Calculated properties

At the DFT-LDA level, Cr(Pt) in CaF2-type PtAl2 (1 in every 8 substituted) shows a N(E) within ~0.4 eV of E_F of 0.481 states/eV per atom, a spin polarization P close to the Fermi level of -9.50 %, a net spin magnetic moment per cell of 2.834 μB and a largest local spin magnetic moment μ_spin of 2.389 μB.
According to r2SCAN meta-GGA, a neutral Fe vacancy (site 1 of 4) in Fe13Co3 (space group P4/mmm) (32-atom cell) has a N(E) within ~0.4 eV of E_F of 0.552 states/eV per atom, a spin polarization P close to the Fermi level of -51.42 % and a largest local spin magnetic moment μ_spin of 2.957 μB.
At the HSE12 level, SrPt3Si2 (space group P6/mmm, #191) shows a N(E) within ~0.4 eV of E_F of 0.381 states/eV per atom.
At the r2SCAN meta-GGA level, N(C) in Ta4NbC4 (space group I4/m, #87) (1 in every 16 substituted) shows a N(E) within ~0.4 eV of E_F of 0.325 states/eV per atom.
At the DFT-LDA level, Hf(Ti) (site 1 of 2) in ZrTi3N4 (space group Pmmm, #47) (1 in every 12 substituted) shows a N(E) within ~0.4 eV of E_F of 0.400 states/eV per atom.
At the HSE06 hybrid DFT level, neutral v(Si) (14-fold site) in ZrTiGeSi3 (space group C2221, #20) (periodic cell with 36 atoms) shows a N(E) within ~0.4 eV of E_F of 0.342 states/eV per atom.
According to DFT (PBEsol), Bi substituting for Te (next to 2 Re and 1 Sn) in Re3SnS4Te4 (space group R3m) (1 in 16) has a N(E) within ~0.4 eV of E_F of 0.420 states/eV per atom.
At the r2SCAN meta-GGA level, Zn(Al) in AuAl (space group Pnma, #62) (12.5% Zn-doped) shows a N(E) within ~0.4 eV of E_F of 0.216 states/eV per atom.
At the HLE17 level, YSi2 (space group P6/mmm, #191) shows a N(E) within ~0.4 eV of E_F of 0.539 states/eV per atom.
According to HSEsol, neutral Mg(Sn) (5-fold site) in Sr2Mg4Sn3Bi (space group P-4m2, #115) (periodic cell with 30 atoms) has a N(E) within ~0.4 eV of E_F of 0.247 states/eV per atom.
According to HSE06 hybrid DFT, TaFeCo4 (space group F-43m, #216) has a N(E) within ~0.4 eV of E_F of 0.379 states/eV per atom, a spin polarization P close to the Fermi level of -8.94 % and a largest local spin magnetic moment μ_spin of 3.263 μB.
According to DFT (PBEsol), neutral v(Ge) in Ta2Ge (space group I4/mcm, #140) (periodic cell with 24 atoms) has a N(E) within ~0.4 eV of E_F of 0.640 states/eV per atom.
At the r2SCAN meta-GGA level, Ga substituting for Ta in theta-TaN (space group P-6m2) (1 in 18) shows a N(E) within ~0.4 eV of E_F of 0.228 states/eV per atom.
According to HISS, Sc10TaGe5 (space group Amm2, #38) (intermediate pair configuration) has a N(E) within ~0.4 eV of E_F of 0.480 states/eV per atom.
At the HISS level, a neutral Al vacancy in Zr6InAl (space group Pm-3) (32-atom cell) shows a N(E) within ~0.4 eV of E_F of 0.879 states/eV per atom.
According to HISS, a neutral Te vacancy (site 5 of 5) in Zr3SeTe5 (space group P3m1) (36-atom cell) has a N(E) within ~0.4 eV of E_F of 0.238 states/eV per atom.
According to r2SCAN meta-GGA, a neutral Co vacancy (next to 6 Co, 4 Pt and 2 Rh) in RhCo5Pt2 (space group I4/mmm) (32-atom cell) has a N(E) within ~0.4 eV of E_F of 0.895 states/eV per atom, a spin polarization P close to the Fermi level of -63.46 %, a net spin magnetic moment per cell of 44.73 μB and a largest local spin magnetic moment μ_spin of 2.126 μB.
According to EV93, neutral In(Sr) (18-fold site) in Sr5InAl8 (space group R-3m, #166) (periodic cell with 28 atoms) has a N(E) within ~0.4 eV of E_F of 0.442 states/eV per atom.
At the DFT (PBEsol) level, neutral C(i) in AuAl7 (space group Fm-3m, #225) (periodic cell with 64 atoms) shows a N(E) within ~0.4 eV of E_F of 0.371 states/eV per atom.
At the r2SCAN meta-GGA level, Ta(V) (site 2 of 3) in V5S8 (space group C2/m, #12) (1 in every 10 substituted) shows a N(E) within ~0.4 eV of E_F of 0.336 states/eV per atom, a spin polarization P close to the Fermi level of 74.80 % and a largest local spin magnetic moment μ_spin of 1.972 μB.
At the DFT (PBEsol) level, Sn2GeSi2 (space group Imm2, #44) shows a N(E) within ~0.4 eV of E_F of 0.101 states/eV per atom.
At the DFT (PBEsol) level, Fe substituting for Ta (3-fold site) in Ta4AlC3 (space group P63/mmc) (12.5% Fe) shows a N(E) within ~0.4 eV of E_F of 0.261 states/eV per atom.
At the HSE06 hybrid DFT level, BiNiF6 (space group R-3) shows a N(E) within ~0.4 eV of E_F of 0.229 states/eV per atom and a largest local spin magnetic moment μ_spin of 1.597 μB.
At the HSE06 hybrid DFT level, Ca2Al3Ga5 (space group C222, #21) shows a N(E) within ~0.4 eV of E_F of 0.234 states/eV per atom.
According to DFT (PBEsol), neutral Va(V) in CrV2WN4 (space group P-6m2, #187) (periodic cell with 32 atoms) has a N(E) within ~0.4 eV of E_F of 0.471 states/eV per atom, a spin polarization P close to the Fermi level of 2.13 %, a net spin magnetic moment per cell of 1.201 μB and a largest local spin magnetic moment μ_spin of 0.537 μB.
According to SCAN, Ti3Pt (space group Pm-3n) has a N(E) within ~0.4 eV of E_F of 1.138 states/eV per atom.
At the HSE06 hybrid DFT level, Pd8Bi3P (space group Cm, #8) shows a N(E) within ~0.4 eV of E_F of 0.276 states/eV per atom.
According to r2SCAN meta-GGA, neutral La(i) in MgLa9Sn2 (space group P4/mmm, #123) (periodic cell with 24 atoms) has a N(E) within ~0.4 eV of E_F of 1.094 states/eV per atom.
At the r2SCAN meta-GGA level, a neutral H interstitial in Sc3Ru2Ni (space group P4/mmm) (24-atom cell) shows a N(E) within ~0.4 eV of E_F of 0.427 states/eV per atom.
According to DFT (PBEsol), neutral v(Al) (next to 9 Al and 3 Cu) in CoCuAl3 (space group R3m, #160) (periodic cell with 35 atoms) has a N(E) within ~0.4 eV of E_F of 0.719 states/eV per atom, a spin polarization P close to the Fermi level of -28.47 %, a net spin magnetic moment per cell of 5.736 μB and a largest local spin magnetic moment μ_spin of 0.905 μB.
According to r2SCAN meta-GGA, Cu substituting for Pd in PdNi4AlP (space group P4/mmm) (1 in 4) has a N(E) within ~0.4 eV of E_F of 0.316 states/eV per atom.
According to N12, Sc substituting for Ba in trigonal BaSi2 (space group P-3m1) (25% Sc) has a N(E) within ~0.4 eV of E_F of 0.405 states/eV per atom.